DFT results

r2SCAN+rVV10 with HSE06 band edges run on tetragonal ordered AlSb0.5As0.5 (space group P-4m2, #115), Ti_i defect, ordered compound, μ_i set to the pure elements (remark: a lower state may be missing; not checked against measurements) finished: defect formation energy with E_F halfway between the VBM and CBM = 0.60 eV, equilibrium charge state for a mid-gap Fermi level = 1 e
r2SCAN+rVV10 run on a shorted capacitor of polar (Pca21) Hf0.5Zr0.5O2 (001) between Pd(110) electrodes, 8 cation planes thick, ordered alloy, fcc Pd strained to fit the film, abrupt single-domain model, polarization counted from cubic fluorite, planes counted from the interface that the polarization points away from (remark: not checked against measurements; an electrode reconstructed) finished: average cation Bader charge in cation layer 1 = 2.61 e, average cation Bader charge in cation layer 2 = 2.67 e, average cation Bader charge in cation layer 3 = 2.67 e, average cation Bader charge in cation layer 4 = 2.67 e, average cation Bader charge in cation layer 5 = 2.67 e, average cation Bader charge in cation layer 6 = 2.67 e